First-principles data

Q: What does WC give for a neutral tin monovacancy (4-fold site) in gamma-tin(IV) nitride (28-atom host supercell, Sn-rich regime) (remark: doubtful: it includes the strain energy of another functional's geometry)?
A: The formation energy is 7.97 eV.

Q: What does GGA-PBEsol give for a two-dimensional crystal of HfSn$_3$Se$_3$S$_5$ (remark: doubtful: the cell and its end members may not have kept one structure)?
A: The mixing enthalpy ΔH$_{mix}$ with respect to HfSn$_3$Se$_8$ and HfSn$_3$S$_8$ in the same 2D structure is 8.055 meV/atom.

Q: What does GGA-PBEsol give for a palladium substitutional on platinum (11-fold site) in diplatinum silicide [No. 157] (1 out of 18)?
A: The cell parameter a is 6.462 Å, the unit cell dimension c is 3.562 Å, the average distance from the dopant site to its 11 nearest neighbors is 2.777 Å and the relative change in volume per atom is -0.156 %.

Task: estimate the HSE result for a two-dimensional crystal of hafnium pentatelluride (remark: doubtful: the k-points may have missed a band edge, or a crossing of bands).
Answer: EA 4.27 eV

Task: estimate the GGA-PBEsol result for C substituting for N (site 3 of 6) in Zn6WTeN8 [Pm] (6.25% C).
Answer: total magnetic moment per cell 0.981 Bohr magnetons and largest on-site spin moment 0.224 Bohr magnetons

Q: What does DFT-LDA give for In4TeSeS2 [P3m1, trigonal] ((0001) biaxial strain ε_∥ = -1.5%, ordered-cell indexing)?
A: The calculated energy separation between the highest filled and lowest empty states is 0.036 eV.

Q: What does GGA-PBE give for the (11-20) surface of ZnSiP2 [R3m] (5.7 Å film)?
A: The electronic density of states near the Fermi level (within about 0.2 eV) is 0.397 states/eV per atom.

Task: estimate the PBE+D3(BJ) result for a freestanding sheet of Sb2SeSTe [P2/m] (1-layer slab).
Answer: mean nearest-neighbor separation 2.788 Å, thickness excluding van der Waals radii 7.263 Å, cell parameter a 4.038 Å and lattice parameter b 6.995 Å

Task: estimate the GGA-PBEsol result for the Ta$_3$V$_2$C$_5$(001) surface [No. 71] (15.3 Å thick layer).
Answer: mean nearest-neighbor separation 2.126 Å, slab thickness between the outermost nuclei 13.70 Å and shortest nearest-neighbor distance 2.053 Å

Task: estimate the SCAN result for a neutral tantalum-on-hafnium antisite in HfTaSi [No. 62] (24-atom cell, μ$_i$ = μ$_i$(pure element)) (remark: doubtful: it includes the strain energy of another functional's geometry).
Answer: formation energy 0.47 eV

Q: What does RPBE give for a cobalt substitutional on palladium in PdCd$_3$ [No. 221] (1 out of 8)?
A: The electronic density of states near the Fermi level (within about 0.4 eV) is 0.379 states/eV per atom and the DOS spin polarization near E$_F$ is -16.28 %.

Q: What does r²SCAN give for the (0001) surface of hcp Ru [P63/mmc] (6.4 Å film)?
A: The electronic density of states near the Fermi level (within about 0.2 eV) is 0.874 states/eV per atom.

Task: estimate the PET-MAD-S 1.6 (machine-learned potential) result for Tl$_3$NSe$_2$S [No. 8] (remark: doubtful: it relaxed to a cell whose proportions differ from the given one's by over 8%).
Answer: average volume per atom 25.7 Å^3/atom

Task: estimate the PBE+D4 result for the strontium monosilicide(100) surface [No. 63] (9.4 Å thick layer).
Answer: calculated energy gap 0.00 eV

Task: estimate the DFT-LDA result for an aluminum substitutional on silicon in γ-ferrous orthosilicate [No. 227] (1 out of 4) (remark: doubtful).
Answer: electronic density of states near the Fermi level (within about 0.4 eV) 0.463 states/eV per atom and DOS spin polarization near E$_F$ -70.23 %

Q: What does GGA-PBEsol give for YInSc$_8$Ga$_2$N$_{12}$ [No. 12]?
A: The average volume per atom is 11.3 Å^3/atom.

Task: estimate the MACE-MPA-0 (machine-learned potential) result for the ordered PbS$_{0.5}$Se$_{0.5}$(11$\bar{2}$0) surface [No. 156] (7.6 Å thick layer).
Answer: surface energy γ 0.09 J/m²

Task: estimate the GGA-PBE result for ordered Mg$_{0.4}$Zn$_{0.6}$O [No. 12].
Answer: formation energy -1.87 eV atom⁻¹

Task: estimate the HSE result for the (001) surface of alpha-cristobalite SiO2 [P41212] (8.8 Å film).
Answer: calculated energy gap 5.39 eV
In the lab, bulk SiO2 (quartz, P3121) shows a band gap of 9.0 eV (approximate).

Q: What does rVV10 give for the VGeSn(010) surface [No. 43] (11.2 Å thick layer)?
A: The magnetization M is 0.22 μB/atom.

Task: estimate the r²SCAN result for an antimony substitutional on silicon (site 2 of 2) in ordered Ge$_{0.5}$Si$_{2.5}$N$_4$ [No. 82] (1 out of 10).
Answer: calculated largest eigenvalue gap in the neighborhood of the Fermi level 1.321 eV and calculated energy separation between the highest filled and lowest empty states 0.135 eV

Q: What does AM05 give for a neutral germanium monovacancy (site 4 of 4) in ordered Sn$_{0.125}$Si$_{0.375}$Ge$_{0.5}$ [No. 156] (32 atoms per supercell)?
A: The electronic density of states near the Fermi level (within about 0.4 eV) is 0.198 states/eV per atom.

Task: estimate the GGA-PBE result for the (110) surface of RuRhAl2 [P4/mmm] (6.4 Å film).
Answer: surface energy γ 2.12 J/m²

Task: estimate the GGA-PBE result for In$_2$Al$_3$As$_3$P$_2$ [No. 44] (remark: doubtful: it includes the strain energy of another functional's geometry).
Answer: formation energy -0.40 eV atom⁻¹

Q: What does DFT-LDA give for a (111) slab of cobalt (approx. thickness 8 Å, Rh instead of the outermost Co)?
A: The electronic density of states near the Fermi level (within about 0.2 eV) is 1.661 states/eV per atom, the DOS spin polarization near E$_F$ is -25.77 % and the largest on-site spin moment is 1.769 Bohr magnetons.

Q: What does PBE+U give for a neutral lithium monovacancy (site 2 of 3) in Li$_4$MoCrO$_8$ [No. 38] (28 atoms per supercell)?
A: The total magnetic moment per cell is 0.965 Bohr magnetons and the largest on-site spin moment is 0.183 Bohr magnetons.

Task: estimate the r²SCAN result for a neutral indium monovacancy (next to 4 As) in InAlAsSb [No. 156] (36 atoms per supercell) (remark: doubtful: the moment doesn't fit the electron count, so bands are partly filled on this k-mesh).
Answer: total magnetic moment per cell 0.778 Bohr magnetons and largest on-site spin moment 0.317 Bohr magnetons

Q: What does HSE06@PBE give for a sheet of W2MoS5Se?
A: The calculated largest eigenvalue gap in the neighborhood of the Fermi level is 2.216 eV and the calculated energy separation between the highest filled and lowest empty states is 2.216 eV.

Q: What does GGA-PBEsol give for a (111) film of CaCl2 (about 8 Å thick, with Br for the outermost Cl)?
A: The EA is 2.53 eV.

Q: What does GGA-PBEsol give for K2WBr2Cl4 [I4/mmm, tetragonal] (remark: doubtful: it includes the strain energy of another functional's geometry)?
A: The mixing enthalpy with respect to Fm$\bar{3}$m K$_2$WCl$_6$ and Fm$\bar{3}$m K$_2$WBr$_6$ is 2.545 meV/atom.

Q: What does GFN1-xTB (tight binding) give for Cu$_6$Br$_2$FI$_3$ [No. 157]?
A: The polycrystalline shear modulus in the Voigt-Reuss-Hill approximation is 12.00 GPa, the Young's modulus E in the Hill approximation is 33.25 GPa and the maximum phonon frequency at Γ (simulation cell) is 236.2 cm^-1.

Q: What does HSE06@PBE give for a neutral O vacancy (next to 6 Mg) in Mg2ZnO3 [P-3m1] (under +1.2% of biaxial strain in the (0001) plane ({111} on the underlying cubic axes), 24-atom cell)?
A: The calculated largest eigenvalue gap in the neighborhood of the Fermi level is 2.155 eV and the calculated energy separation between the highest filled and lowest empty states is 2.063 eV.